Simulation summary

Formula; Symmetry; System; Theory; Remark; Total magnetic moment per cell [μB]; Largest local magnetic moment (spin contribution) [μB]
ordered Sc0.75Al0.25N; #166; Vac_Al^0 defect, 32-atom cell; DFT-PBEsol; doubtful: the moment doesn't fit the electron count, so bands are partly filled on this k-mesh; 0.839; 0.097